Simulation summary

| crystal | space group | case | method | VBM depth below vacuum [eV] |
|---|---|---|---|---|
| ordered Hf0.5Zr0.5O2(101) surface | No. 109 | terminated by 2 O over 2 O and HfZr3, from the bulk band edges | HSE06 | 8.18 |